With r²SCAN, we obtain for monoclinic AgIrF6 (C2/m) a computed bandgap energy of 0.4 eV.